Computed values

Sr$_2$MnNbO$_6$ (#225) | LAK | DOS near E$_F$ (about ±0.2 eV): 0.166 states/eV per atom | spin polarisation near the Fermi level: 100 % | largest local spin magnetic moment μ$_{spin}$: 3.720 Bohr magnetons